r2SCAN meta-GGA run on monoclinic TiNi4Ga in C2/m finished: real part ε1 of the complex permittivity for 633 nm light = 7.2, imaginary dielectric function ε2(633 nm) = 21
r2SCAN meta-GGA run on monoclinic La2CoNi in P21/m finished: magnitude of e²qQ/h at the Ni site = 9.88 MHz, highest Ni NQR frequency = 5.44 MHz